DFT results

1. Rh2Ba3O9 (R-3c): r2SCAN electron effective mass in the ab plane 11 m_e, electron effective mass along c 19 m_e
2. NbHfN2 (Pbcm): r2SCAN small-sphere absorption in water over the 400–700 nm range 13 μm²/μm³, small-sphere absorption in water over the 700–1350 nm range 9.2 μm²/μm³
3. Zn5PtZr (P4/mmm): r2SCAN density of states at the Fermi level 0.30 per eV per atom
4. Zr6NiRu5 (Immm): r2SCAN magnetic moment per atom 0.00 μB per atom
5. Zn5ZrSc2 (Amm2): r2SCAN unscreened Drude plasma energy 3.20 eV, lowest principal unscreened plasma frequency 2.66 eV, lowest-energy plasmon 14.03 eV, −ε′/ε″ (633 nm) 0.16, solar absorptance at zero transmittance 43 %, T_lum (film thickness 10 nm) 29 %
6. RuCr2Sr6O12 (P-1): r2SCAN+U Cr local moment 1.97 μ_B, Ru local moment -1.44 μ_B
7. FeCu6GeS8 (F-43m): r2SCAN magnetic moment per atom 0.13 μB per atom
8. AgPdLa2 (P21/m): r2SCAN interband ε2 at 0.5 eV 52, interband ε2 at 0.75 eV 37, interband ε2 at 1 eV 26, interband ε2 at 1.25 eV 24, interband ε2 at 1.5 eV 17, interband ε2 at 2 eV 11
9. AgSr2N (R3m): HSE06 calculated electronic band gap 0.24 eV
10. Tl2TeO3 (P21/c): r2SCAN+rVV10 shear modulus of elasticity 13.5 GPa, tensile modulus 34.4 GPa, Poisson ratio (ν) 0.28, density 8.22 g/cm^3, K 25.2 GPa, universal anisotropy index A^U 1.1
11. AuS3O9F3 (P21/c): r2SCAN+rVV10 enthalpy of formation -1.29 eV per atom
12. Rh5FeY2B2 (P4/mbm): r2SCAN volume 14.1 Å3/atom
13. Y4LaSe5 (R-3m): r2SCAN shortest Y–Se distance 2.86 Å, shortest La–Se distance 3.04 Å
14. TiRbIO6 (P312): r2SCAN electron effective mass in the ab plane 0.68 m_e, electron effective mass along c 7.5 m_e
15. Ga7Al3 (C2/m): r2SCAN interband ε2 at 0.5 eV 226, interband ε2 at 0.75 eV 125, interband ε2 at 1 eV 69, interband ε2 at 1.25 eV 39, interband ε2 at 1.5 eV 28, interband ε2 at 2 eV 15
16. MgCrB4 (I-4m2): r2SCAN nearest-neighbour B–B distance 1.69 Å, shortest Cr–B distance 2.28 Å, shortest Mg–B distance 2.34 Å
17. TiMnRuGe (I-4m2): r2SCAN solar absorptance at zero transmittance 46 %, T_lum (film thickness 10 nm) 19 %, hyperbolic bandwidth 0.00 eV, mean imaginary part of the interband dielectric function from 800 to 2500 nm 36
18. PdNiP (P4/nmm): r2SCAN average Ni Bader charge 0.19 e, average Pd Bader charge 0.07 e, average P Bader charge -0.25 e
19. Ag3NiTi8 (P4/mmm): r2SCAN enthalpy of formation -0.10 eV per atom
20. MoW6Nb (P4/mmm): r2SCAN interband ε2 at 0.5 eV 40, interband ε2 at 0.75 eV 24, interband ε2 at 1 eV 24, interband ε2 at 1.25 eV 28, interband ε2 at 1.5 eV 30, interband ε2 at 2 eV 26
21. NaKSO4 (P-3m1): HSE06 calculated min. direct gap 7.29 eV, calculated electronic band gap Eg with SOC included 7.19 eV
22. ordered Sn2Sb0.5As2.5 (I4/mmm): r2SCAN interband ε2 at 0.5 eV 32, interband ε2 at 0.75 eV 19, interband ε2 at 1 eV 17, interband ε2 at 1.25 eV 26, interband ε2 at 1.5 eV 40, interband ε2 at 2 eV 39
23. PdSr3Ba (Cmmm): r2SCAN+rVV10 small-sphere absorption in water over the 400–700 nm range 51 μm²/μm³, small-sphere absorption in water over the 700–1350 nm range 8.0 μm²/μm³
24. LiScIn2Br6 (P21/c): r2SCAN+rVV10 volume 28.6 Å3/atom